[r2SCAN+rVV10 on r2SCAN geometries] Cu (Fm-3m), cleavage through a sheet of Zr on Cu sites in the (111) plane, 4.52 Zr per nm² or 1 per 4 primitive cells of the plane, neutral cell, cut between atomic planes 2.06 Å apart (remark: the same calculation in r2SCAN missed its lab check): change in relaxed ideal work of fracture per Zr atom (energy at the new surface minus that in the bulk, negative if embrittling) = -0.95 eV, relative change in relaxed work of separation with respect to the pure crystal = -18.5 %